{"compound": "antipolar orthorhombic (Pbca) ZrO2 with La on 6.25% of the cation sites and compensating vacancies on 1.56% of the O sites", "system": "clamped to the polar phase's (001) plane at -1% biaxial strain, in its own lowest orientation, one quasi-random Zr30La2O63 cell", "method": "r2SCAN+rVV10", "remark": "not checked against measurements", "calculated band gap (counting any defect levels) [eV]": 3.95}
{"compound": "amorphous ternary oxide containing indium and zinc in a mole ratio of 1 to 5", "system": "O atom (of a hydroxyl; neighbours Zn at 2.04 Å (which has 4 O), Zn at 2.06 Å (4 O), In at 2.47 Å (6 O); H at 0.989 Å; 0.99 Å from the defect) at interstitial H (charge +1; as a hydroxyl; nearest metals Zn at 2.4 Å, Zn at 2.4 Å, Zn at 2.5 Å, In at 2.7 Å and Zn at 2.7 Å), 1 eV line broadening, absolute energy scale set by the measured peak of ZnO", "method": "r2SCAN with half a core hole", "remark": "such values missed their lab check; a learned potential made the glass", "onset of the O K-edge absorption (where the cross-section reaches 0.25 Mb) [eV]": 533.08, "centroid of the O K-edge absorption (over 528 to 548 eV) [eV]": 540.08, "peak energy of the O K-edge absorption (1st of 3 peaks) [eV]": 535.4, "peak energy of the O K-edge absorption (2nd of 3 peaks) [eV]": 540.1, "peak energy of the O K-edge absorption (3rd of 3 peaks) [eV]": 546.9}
{"compound": "amorphous InGaZnO4 (cooled at 3 K/ps)", "system": "In atom (bonded to 5 O; 3.29 Å from the defect) at an O vacancy (charge +2; the missing O was bonded to 1 In and 1 Ga; nearest metals In at 2.3 Å, Zn at 2.9 Å, Ga at 3.1 Å, In at 3.2 Å and In at 3.3 Å)", "method": "LAK on r2SCAN geometries", "remark": "such values missed their lab check, which had only other elements; a learned potential made the glass; includes a lasting rearrangement of the glass", "quadrupole coupling C_Q of ¹¹⁵In [MHz]": -197}
{"compound": "Si(111)-(2×2) adatom/rest-atom model + 3.9 HCl/nm² (adsorbed on the bare surface)", "system": "simulation cell with a 1.53 nm² cross-section parallel to the surface", "method": "r2SCAN+rVV10", "remark": "a rebuilt layer, which a real surface needn't reach", "mean Bader charge before the modification (surface Si bonded to 1 Cl of the added atoms) [e]": 0.03, "mean Bader charge after the modification (surface Si bonded to 1 Cl of the added atoms) [e]": 0.63, "mean length of the intact back bonds to Si before the modification (surface Si bonded to 1 Cl of the added atoms) [Å]": 2.383, "mean length of the intact back bonds to Si after the modification (surface Si bonded to 1 Cl of the added atoms) [Å]": 2.350}
{"compound": "amorphous HfO₂ bearing 6.7 OH groups per square nanometer", "system": "Cl atom (in Cl3Zr; bonded to Zr, and to Hf of the surface) of the adsorbed product of the step O-H* + ZrCl4 → O-ZrCl3* + HCl, coverage = 0.84/nm2", "method": "PBEsol ΔSCF on r2SCAN+rVV10 geometries", "remark": "its lab check passed, but had no case like this; one small patch, and a learned potential made the glass; the product may have lower forms", "core-level Cl 2p3/2 binding energy (from the vacuum level of the adsorbate-free surface, calibrated to one measured line) [eV]": 203.16}
{"compound": "Langmuir–Hinshelwood step Si₂H₆* + Br* → SiH₃SiH₂* + HBr* on Br-precovered (6.5 Br per nm²), Si-terminated NbSi₂(101̄2)", "system": "1.53 nm² of surface per periodic cell", "method": "rev-vdW-DF2", "remark": "this method missed its lab check on clean surfaces' barriers; the surface itself rearranges; the layer rearranges into a higher form than its reference, and a lower one may exist; an adsorbed state may be short-lived; the barrier may be too high, as the path starts above the reactants' lowest state", "reverse activation barrier from the separately adsorbed products [eV]": 1.87}
{"compound": "amorphous In-Ga-Zn oxide (In:Ga:Zn = 3:1:1)", "system": "O atom (neighbours Ga at 1.84 Å (which has 4 O), Ga at 1.86 Å (4 O), In at 2.13 Å (5 O); 2.41 Å from the defect) at an O vacancy (charge +2; the missing O was bonded to 2 In and 1 Ga; nearest metals Ga at 2.1 Å, In at 2.2 Å, In at 2.3 Å, In at 3.1 Å and Zn at 3.4 Å)", "method": "r2SCAN", "remark": "such values missed their lab check; a learned potential made the glass", "quadrupole coupling C_Q of ¹⁷O [MHz]": 5.21, "field-gradient asymmetry η": 0.08}
{"compound": "gas-phase dissociative ionization e⁻ + ZrCl2(OiPr) → ZrCl2⁺ + OiPr + 2 e⁻", "method": "CCSD(T)//ωB97X-D3(BJ)", "remark": "not checked against measurements", "thermochemical threshold energy at 0 K [eV]": 12.79}
{"compound": "reaction Al(CH2CHCH2)(N(CH3)2)* → Al(N(CH3)2)* + CH2CHCH2* on Al-terminated Ni2Al3(10-11)", "method": "optB88-vdW//rev-vdW-DF2", "remark": "this method puts whole depositions too far uphill", "reaction energy (each species adsorbed separately) [eV]": 0.07}
{"compound": "Si₀.₅Ge₀.₅(100) with Si–OH and Ge–H on every dimer, alternating sides along the dimer row", "system": "surface Ge atom (bonded to H, Si and Ge, and to C of the adsorbate; 1.4 Å below the adsorbate-free surface's top heavy atom) beside reacted hexafluoroacetylacetone (enol) (inserted into a surface Ge-Si bond), coverage = 0.82/nm2", "method": "PBEsol ΔSCF on r2SCAN+rVV10 geometries", "remark": "its lab check passed, but had no case like this; one random arrangement of the alloy; a 3p hole stands in for the 3d one; other products may be lower", "core-level Ge 3d5/2 binding energy (from the vacuum level of the adsorbate-free surface, calibrated to one measured line) [eV]": 33.99, "core-level Ge 3d5/2 binding-energy shift (relative to the substrate's own line) [eV]": 0.62}
{"compound": "gas-phase ligand exchange Sc(Me-amd)3 + BH3 → ScH(Me-amd)2 + BH2N(C(CH3)(NCH3))(CH3)", "system": "Me-amd: N,N'-dimethylacetamidinate", "method": "PW6B95-D3(BJ)//ωB97X-D3(BJ)", "remark": "not checked against measurements; a lower saddle may exist", "transition-state enthalpy at 298 K (relative to the separated reactants, singlet path, step 1 of 2) [kJ/mol]": -12.1}
{"compound": "reaction Ru(C6H6)(chd)* → Ru(chd)* + C6H6* on Ru(10-15) precovered with 5.9 NH per nm²", "system": "1.69 nm² cell, chd: 1,3-cyclohexadiene", "method": "harmonic transition-state theory on optB88-vdW//rev-vdW-DF2", "remark": "the same calculation in rev-vdW-DF2 missed its lab check on clean surfaces' barriers; the layer rearranges into a higher form than its reference, and a lower one may exist; the search may have missed a lower arrangement of the layer; may be too fast, as any rise to the separated fragments isn't counted", "log10 of the forward rate constant in s⁻¹ (200 °C)": 7.6, "log10 of the forward rate constant in s⁻¹ (300 °C)": 8.6, "log10 of the forward rate constant in s⁻¹ (400 °C)": 9.3, "log10 of the reaction probability per collision from the gas (300 °C, if the layer doesn't block it)": 0.0}
{"compound": "Ni/Cu(110) (single adatom, 3% biaxial compression)", "method": "transition-state theory on PBEsol with r2SCAN+rVV10's prefactor", "remark": "not checked against measurements; the prefactor is assumed, and may be tenfold off", "rate per path of exchange with a surface atom (25 °C) [s⁻¹]": 1.2e+09, "rate per path of exchange with a surface atom (100 °C) [s⁻¹]": 6.7e+09, "rate per path of exchange with a surface atom (250 °C) [s⁻¹]": 4.6e+10, "rate per path of exchange with a surface atom (400 °C) [s⁻¹]": 1.3e+11}
{"compound": "3-atom Fe cluster on the clean buckled-dimer Ge(100)-p(2×2) surface", "system": "lowest-energy isomer located, incl. any surface reaction", "method": "PBEsol", "remark": "the same calculation in r2SCAN+rVV10 missed its lab check; may include a change of the surface itself; an atom lies within the surface; the lowest form lies wholly beneath the top layer; it reacts with the surface, and a lower structure may well be missing", "binding energy per atom against isolated adatoms (positive if bound) [eV]": -0.12, "energy per atom relative to the bulk metal [eV]": 0.51, "binding energy per atom against free atoms (positive if bound) [eV]": 5.15}
{"compound": "reactant complex of the gas-phase ligand exchange Cu(P(CH3)3)(acac) + Zn(C2H5)2 → Cu(P(CH3)3)(C2H5) + Zn(C2H5)(acac)", "system": "singlet; acac: acetylacetonate", "method": "r2SCAN-D4//ωB97X-D3(BJ)", "remark": "not checked against measurements", "enthalpy at 298 K relative to the separated reactants [kJ/mol]": -70.3}
{"compound": "amorphous ternary oxide containing indium and gallium in a mole ratio of 1 to 2", "system": "Ga atom (bonded to 5 O at 1.88 to 2.04 Å), non-defective cell, melt-quench realization 8", "method": "r2SCAN", "remark": "such values missed their lab check; a learned potential made the glass", "quadrupole coupling C_Q of ⁷¹Ga [MHz]": -26.2, "field-gradient asymmetry η": 0.20}